DFT results

Compound, Space group, Theory, Result, expt.
Ga2Mn6C, #225, r²SCAN, average surface energy of the equilibrium crystal shape 1.54 J m-2; surface area fraction of the dominant form on the equilibrium crystal shape 61 %; ECS flatness 1; crystal elongation from the Wulff construction 1; ECS sphericity 0.95; nanoparticle formation energy (size 5 nm) 0.000 eV per atom, -
Hg3Mg5, #193, r²SCAN, theoretical band gap 0.00 eV, "band gap = 0 eV (hP16 (Mn5Si3 type), a metal, no gap)"